DFT results

ordered HgTe₀.₂₅Se₀.₂₅S₀.₅ (I-42m, No. 121)
functional: r²SCAN+rVV10
remark: only rough, in a semimetal
ratio of the second-greatest to the greatest of the three principal plasma energies: 1

YNiH₆ (R-3m, No. 166)
functional: r2SCAN meta-GGA
density: 4.10 g/cm³
cohesive energy: 3.13 eV/atom
states at Fermi level: 0.173 per eV per atom

ordered Al₂Ge₀.₅Si₀.₅As₂ (P3m1, No. 156)
functional: HSE06 hybrid DFT
computed band gap: 0.53 eV

YCoNiSi₂ (I-4m2, No. 119)
functional: GGA-PBEsol
shear modulus: 85 GPa
Young's modulus: 215 GPa

BaB₂C₈ (C2/c, No. 15)
functional: HSE06 hybrid DFT
computed band gap: 0.51 eV

MgFe2PdO6 (R3)
functional: r²SCAN+U
largest atomic moment: 3.95 μB
lead of parallel spins over the best other order: -85 meV per magnetic atom

CuCoO₂ (P4₂/mmc, No. 131)
functional: r²SCAN+U with the gap of HSE06, with independent particles
film's extinction coefficient k at 248 nm: 0.84
film's refractive index n at 248 nm: 2.27

NaHoS₂ (R-3m, No. 166)
functional: r²SCAN+rVV10
density: 4.77 g/cm³
energy above competing phases: -158 meV/atom

TaCoZn₂ (Fm-3m, No. 225)
functional: r2SCAN meta-GGA
volume: 13.8 Å³/atom

KTaW₂Si₆N₁₂ (P-62m, No. 189)
functional: r2SCAN meta-GGA
shear modulus: 62 GPa
Young's modulus: 158 GPa

W₂₃Si₄₄Bi₈As₂ (P4/mmm, No. 123), gap: HSE06, wavelength: 365, period: 100, width: 30, height: 150
functional: r²SCAN, with independent particles
film's refractive index n at 365 nm: 3.71
film's extinction coefficient k at 365 nm: 2.31

BaMgHgSb₂ (Pnma, No. 62), temperature: 600, bands: hse06, carriers: holes, doping: 19
functional: perturbation theory (r²SCAN)
electronic permittivity, as AMSET was given it: 14.4

ZnWN₂ (P6₃mc, No. 186), temperature: 300
functional: r2SCAN meta-GGA
remark: without scattering by electrons
lattice thermal conductivity in its best direction at 300 K by the Boltzmann equation in r2SCAN: 30.08 W/(m K)
mean lattice thermal conductivity with one isotope of each element at 300 K by the Boltzmann equation in r2SCAN: 25.13 W/(m K)
lattice thermal conductivity along a at 300 K by the Boltzmann equation in r2SCAN: 30.08 W/(m K)
lattice thermal conductivity along b at 300 K by the Boltzmann equation in r2SCAN: 30.08 W/(m K)
lattice thermal conductivity along c at 300 K by the Boltzmann equation in r2SCAN: 12.13 W/(m K)

BaAg₂GeTe₄ (I222, No. 23)
functional: r²SCAN+rVV10
volume: 32.0 Å³/atom

Y₆Bi₂O₇ (P-4m2, No. 115)
functional: r²SCAN+rVV10
remark: with spin-orbit coupling
energy above competing phases: 82 meV/atom

KCu₄Se₃ (P4/mmm, No. 123), (101) facet
functional: r2SCAN meta-GGA
surface energy: 0.29 J/m2

LiSc6B8N3 (P-3m1)
functional: r2SCAN meta-GGA
energy of formation: -1.16 eV/atom

Heusler MgNi₂Sb
functional: r2SCAN meta-GGA
energy of formation: -0.20 eV/atom

GePo (P2₁3, No. 198)
functional: HSE06 hybrid DFT
computed band gap: 0.58 eV

CsSn₂I₅ (C2/m, No. 12)
functional: r²SCAN+rVV10
density: 4.64 g/cm³
energy above competing phases: 42 meV/atom
cohesive energy: 2.67 eV/atom

Ti₄N₅ (I4/m, No. 87)
functional: r2SCAN meta-GGA
least plasma energy over polarisations: 3.44 eV
ratio of the second-greatest to the greatest of the three principal plasma energies: 0.90
share of sunlight that a flat surface absorbs: 60 %
transmittance of daylight through a film 10 nm thick: 36 %
plasmonic quality −ε1/ε2 at 633 nm: 0.00
reflectance at 633 nm: 39 %

Y2O2(CO3) (Cmcm), temperature: 300
functional: r2SCAN meta-GGA
lattice thermal conductivity along c at 300 K by the Boltzmann equation in r2SCAN: 3.83 W/(m K)

Ge₂NbN₄ (P6₃/mmc, No. 194)
functional: r2SCAN meta-GGA
energy of formation: -0.47 eV/atom

LiScS2 (R-3m)
functional: r2SCAN meta-GGA
net moment: 0.00 μB/atom

ordered RbBr₀.₅Cl₂.₅ (P2₁/m, No. 11)
functional: r²SCAN+rVV10
energy of formation: -1.30 eV/atom

K₄ZnO₃ (Cc, No. 9)
functional: DD-r²SCANH with spin-orbit coupling
excess of the least direct gap over the band gap by DD-r2SCANH: 0.02 eV

BaCa₂Sn₃Te₃O₁₈ (P312, No. 149), temperature: 300
functional: r2SCAN meta-GGA
lattice thermal conductivity in its best direction at 300 K by the Boltzmann equation in r2SCAN: 7.37 W/(m K)
mean lattice thermal conductivity with one isotope of each element at 300 K by the Boltzmann equation in r2SCAN: 5.88 W/(m K)
share of the heat-carrying phonons' scattering that is by four-phonon collisions at 300 K by the Boltzmann equation in r2SCAN: 4.9 %
free path beyond which half of the heat is carried at 300 K by the Boltzmann equation in r2SCAN: 29.2 nm
lattice thermal conductivity along a at 300 K by the Boltzmann equation in r2SCAN: 7.37 W/(m K)
lattice thermal conductivity along b at 300 K by the Boltzmann equation in r2SCAN: 7.37 W/(m K)

FeIr₈ (I4/mmm, No. 139)
functional: r2SCAN meta-GGA
largest atomic moment: 3.07 μB
magnetisation: 0.17 T
size of the spin polarisation at Fermi level: 17 %
lead of parallel spins over the best other order: 103 meV per magnetic atom

NaCl-type PaAs
functional: r2SCAN meta-GGA
shear modulus: 64 GPa
Young's modulus: 163 GPa

LaNiO (R-3m)
functional: r2SCAN meta-GGA
net moment: 0.00 μB/atom

ScGeSbTe₄ (Pnma, No. 62)
functional: HSE06 hybrid DFT
computed least direct gap: 0.69 eV

Ta₂Nb₈O₇ (P4/mmm, No. 123)
functional: r2SCAN meta-GGA
shear modulus: 94 GPa
Young's modulus: 250 GPa